First-principles data

formula & system & theory & remark & Arrhenius activation energy at 250 °C, relative to the adsorbed state [eV] & log10[k(250 °C)/s⁻¹] for the adsorbed precursor state reacting & log10 of the backward rate constant (s⁻¹) at 250 °C & log10 of the reaction probability at 250 °C \\
\hline
amorphous SiO2 with 4.1 OH per nm² & reaction O-H* + HfCpCl3 → O-Hf(C5H5)Cl2* + HCl (HfCpCl3 = trichloro(cyclopentadienyl)hafnium) at a full inhibitor layer of (dimethylamino)trimethylsilane (bound by SiMe3(NMe2) + H* → SiC3H9* + C2H7N; 2.8 per nm²), less one molecule per cell,, 1.45 nm² cell, gas at 10 Pa & transition-state theory on ωB97M-V//r2SCAN+rVV10 & not checked against measurements; one patch of a glass that a learned potential made; the slab has a lower form; with estimated vibrations & 0.67 & 5.5 & 9.6 & -5.2 \\